Simulation summary

Compound	Symmetry	Functional	Formation energy [eV/atom]
MgCd5S6	C222, no. 21	DFT-PBEsol	-0.75